{"formula": "shorted metal-ferroelectric-metal structure of Pca2_1 Hf0.5Zr0.5O2(001) with Ti-terminated TiN(111) as top and bottom electrodes", "case": "8 cation planes thick, ordered alloy, rock-salt TiN strained to fit the film, abrupt single-domain model, polarization counted from cubic fluorite, with 1/2 O removed for each outermost cation at its top interface, polarized toward the top interface", "xc": "LDA on r²SCAN+rVV10 geometries", "remark": "not checked against measurements; the film became distorted at an interface; the reference film became distorted at an interface", "change in the top electron barrier on going from the stoichiometric to the off-stoichiometric interface [eV]": 0.08}
{"formula": "gaseous GaClI", "case": "name: chloroiodogallium", "xc": "ωB97M-V without VV10//ωB97X-D3(BJ)", "permanent electric dipole moment [D]": 1.62}
{"formula": "wz-AlN:Ca,Zr with 12.5% Ca and 12.5% Zr as percentages of all cation sites", "case": "no applied stress, one SQS realization with cell contents Al36Ca6Zr6N48", "xc": "r²SCAN+rVV10", "effective coordination number of N": 3.6, "mean bond length at N sites [Å]": 1.932}
{"formula": "amorphous indium gallium oxide with an atomic In:Ga ratio of 1:5", "case": "Ga atom (neighbours O at 1.83, 1.84, 1.88 and 1.94 Å; nearest metal Ga at 2.80 Å; 2.63 Å from the defect) at interstitial H (charge 0; as H on metal; nearest metals Ga at 2.1 Å, Ga at 2.1 Å, Ga at 2.6 Å, Ga at 3.0 Å and Ga at 3.1 Å)", "xc": "DFT-r2SCAN", "remark": "a learned potential made the glass; this form is never the stable one in HSE06", "integrated s spin density within the atom's PAW sphere [electrons]": -0.002, "p component of the local spin magnetization in the PAW sphere [electrons]": -0.003, "on-site d spin population (PAW sphere) [electrons]": -0.001}
{"formula": "CHCHCCHCH* on Si-terminated NiSi2(111)", "xc": "RPBE//rev-vdW-DF2", "remark": "the same calculation in rev-vdW-DF2 missed its lab check", "formation energy with CH4(g) and H2(g) as reference states [eV]": 7.20}
{"formula": "amorphous indium zinc oxide with an atomic In:Zn ratio of 1:1", "case": "In atom (bonded to 5 O and 1 H; to 5 O without the defect; 1.98 Å from the defect) at an O vacancy holding two H (charge 0; as two H on metals; the missing O was bonded to 3 In and 1 Zn; nearest metals Zn at 1.9 Å, In at 2.1 Å, In at 2.2 Å, In at 2.7 Å and Zn at 3.2 Å)", "xc": "LAK on r²SCAN geometries", "remark": "such values missed their lab check, which had only other elements; a learned potential made the glass", "nuclear quadrupole interaction constant C_Q(¹¹⁵In) [MHz]": 234}
{"formula": "tungsten mononitride (WN)", "sg": "Pm-3m, No. 221", "case": "zinc diffusing interstitially", "xc": "DFT-r2SCAN", "Bader charge of Zn in the lowest-energy configuration [e]": 1.22, "magnetic moment of the zinc atom in the minimum-energy configuration [μB]": 0.0, "relaxation volume in the lowest-energy state [Å³]": 7.8, "d_min(Zn-N) in the lowest-energy configuration [Å]": 2.08}
{"formula": "Si(100)-(2×1):H with one H on each dimer atom", "case": "etch step (*Si)2(*SiH)GeF + HF(g) + H2O(g) → (*Si)2GeF2 + *SiH2 + H2O(g) (HF breaking the Ge-Si dimer bond, with H2O as the proton's relay; Ge in place of the reacting Si atom), in-plane supercell area: 1.18 nm2", "xc": "r²SCAN+rVV10", "remark": "this method missed its lab check on barriers", "E(TS) − E(adsorbed state) [eV]": 1.52, "transition-state energy vs. reactants at infinite separation [eV]": 0.54, "ETS − E_products(ads) [eV]": 1.61}
{"formula": "electron-attachment-induced fragmentation of vapor-phase POF2 into PF2⁻ and neutral O", "xc": "B2GP-PLYP-D3(BJ)//ωB97X-D3(BJ)", "remark": "not checked against measurements", "0 K thermochemical threshold energy [eV]": 4.41}
{"formula": "clean Pt(111) surface", "case": "reaction MoO2Cl2 → MoO2Cl* + Cl* at a full inhibitor layer of bis(dimethylamino)dimethylsilane (bound by SiMe2(NMe2)2 → SiC6H17N2* + ½ H2; 1.2 per nm²), less one molecule per cell,, 1.67 nm² periodic slab, gas held at 10 Pa", "xc": "transition-state theory on rev-vdW-DF2//r²SCAN+rVV10", "remark": "not checked against measurements; with estimated vibrations", "log10 of the back-reaction rate constant in s⁻¹ at 400 °C": 10.8, "log10 of the forward rate per site in s⁻¹ at 400 °C, ignoring the reverse reaction": 4.2}
{"formula": "clean Si(001)-2×1", "case": "reaction AsH3(g) → AsH2* + H* (dissociative adsorption; AsH2 goes to the Si atom and H to the Sb atom) at the two atoms of one dimer (bare Si and bare Sb), 2.36 nm² cell", "xc": "RPBE//r²SCAN+rVV10", "remark": "not checked against measurements; the adsorbed state is at another site", "ΔE_ads before reaction (negative if bound) [eV]": -0.35}
{"formula": "clean W(110) surface", "case": "reaction SiH3(NiPr2) → SiH2(NiPr2)* + H* (SiH3(NiPr2) = (diisopropylamino)silane) at a full inhibitor layer of aniline (bound by aniline → C6H6N* + ½ H2; 2.0 per nm²), less one molecule per cell,, 1.48 nm² periodic slab, gas held at 10 Pa", "xc": "transition-state theory on r²SCAN+rVV10", "remark": "not checked against measurements; other bonds change too; with estimated vibrations", "log10 of the net rate per site in s⁻¹ at 150 °C, ignoring competing reactions": 4.3, "log10 of the net rate per site in s⁻¹ at 250 °C, ignoring competing reactions": 4.3, "log10 of the net rate per site in s⁻¹ at 350 °C, ignoring competing reactions": 4.3}